DFT results

We ran PBE+D3(BJ) on monoclinic PtSnTiSe6 (Cm, No. 8) (remark: doubtful: the gap is so narrow that the bands may be crossed or inverted) and found that its calculated energy band gap is 0.14 eV.
When orthorhombic Ge5Si (Imm2, No. 44) ((001)-plane biaxial strain: +0.5%) is calculated with PBEsol, the strain energy is 0.434 meV per atom and the average in-plane stress (σxx + σyy)/2 (tensile > 0) is 0.659 GPa.
We ran r2SCAN on orthorhombic PbSn2Si5 (Cmm2, No. 35) ((001)-plane biaxial strain: -1%) and found that its volume is 25.3 Å^3/atom.
We ran MACE-MPA-0 (machine-learned potential) on MgCd2HgTe4 (Cm) (+2.4% uniaxial strain along [001], other dimensions held) and found that its strain energy is 3.516 meV per atom and its uniaxial tensile stress (negative in compression) is 1.288 GPa.
We ran PBEsol on hexagonal Pb4CdS5 (P-6m2, No. 187) and found that its volume is 29.9 Å^3/atom.
We ran SCC-DFTB (tight binding) on hexagonal diamond Si (P63/mmc) (+1.5% biaxial strain in the (0001) plane) and found that its lowest zone-center optical phonon frequency (negative if imaginary) is 126.5 1/cm.
When ScCdInC2 (P-4m2) (on the lattice of ScZnInC2) is calculated with PBE, the calculated energy band gap is 0.18 eV.
We ran LDA on Cu2CdPbS4 (P4mm) (remark: doubtful: it includes the strain energy of another functional's geometry) and found that its formation energy per atom is -0.11 eV/atom.
When monoclinic TaBiSe4 (C2/c, No. 15) is calculated with PET-MAD-S 1.6 (machine-learned potential) (remark: doubtful: it relaxed to a cell whose proportions differ from the given one's by over 8%), the bulk elastic modulus is 26 GPa.
We ran SevenNet-0 (machine-learned potential) on hexagonal ordered Ta0.5Nb0.5C (P-6m2, No. 187) and found that its bulk elastic modulus is 239 GPa.
When L10 CoNi is calculated with WC+SOC, the DOS near EF (about ±0.2 eV) is 1.117 states/eV per atom, the average Fermi velocity is 3.028 10⁵ m/s and the highest spin moment of any atom is 1.682 Bohr magnetons. In experiments on CoNi (Fm-3m), the ordered moment is 1.8 μB (for Co, neutron diffraction).
We ran PET-OMat-S (machine-learned potential) on orthorhombic FeMnF4 (Cmmm, No. 65) (remark: without LO-TO splitting) and found that its highest-frequency Γ mode without LO–TO splitting is 459 1/cm.
When tetragonal Al2TiLaO6 (I-42m, No. 121) (under 1.5 GPa) is calculated with HSE06+D3(BJ)-ATM, the highest spin moment of any atom is 0.749 Bohr magnetons.
When monoclinic Sn2OF2 (C2/m, No. 12) (uniaxially strained by -2.25% along [001]) is calculated with rev-vdW-DF2, the longest O–neighbour distance in the first coordination sphere is 2.124 Å and the strain averaged over the two transverse directions is 0.930 %.
When orthorhombic NbBiPb2O6 (Amm2, No. 38) (uniaxially strained by -1% along [001]) is calculated with PBE, the volume is 18.0 Å^3/atom.
When B20 RuSi (uniaxially strained by -3% along [111]) is calculated with PBEsol, the volume is 12.7 Å^3/atom.
When Si2GeN4 (P1) (-0.5% uniaxial strain along [010]) is calculated with PBEsol, the strain energy is 0.236 meV per atom and the uniaxial tensile stress (negative in compression) is -1.428 GPa.
When monoclinic ordered WS1.25Te0.75 (Pm, No. 6) is calculated with LDA (remark: doubtful: it includes the strain energy of another functional's geometry), the formation energy per atom is -0.63 eV/atom.
We ran PBE on tetragonal InTl2SbS4 (P-42m, No. 111) and found that its formation energy per atom is -0.23 eV/atom.
We ran PET-OMat-S (machine-learned potential) on trigonal Li2F (P-3m1, No. 164) and found that its lowest zone-center optical phonon frequency (negative if imaginary) is 187.3 1/cm.
When HfS2 (I-42d) is calculated with PBE+D3(BJ), the mass density is 4.942 g/cm^3, the average nearest-neighbor distance is 2.395 Å, the unit-cell edge length a is 5.492 Å, the lattice constant c is 10.81 Å and the smallest separation between any hafnium atom and another atom is 2.395 Å. In the lab, HfS2 (hexagonal, P-3m1) shows a density of 6.03 g/cm³ (theoretical density).
We ran RPBE on cubic InCo3N (Pm-3m, No. 221) and found that its DOS near EF (about ±0.2 eV) is 0.556 states/eV per atom, its spin polarization ratio near the Fermi energy is -46.47 % and its highest spin moment of any atom is 1.008 Bohr magnetons.
When orthorhombic ordered Hf0.25Zr0.75O2 (Amm2, No. 38) is calculated with SevenNet-0+D3(BJ) (machine-learned potential), the volume is 11.4 Å^3/atom.
When monoclinic VMoTa2C4 (C2/m, No. 12) (biaxially strained by +2% in the (001) plane, cell otherwise fixed) is calculated with PW91, the DOS near EF (about ±0.2 eV) is 0.421 states/eV per atom.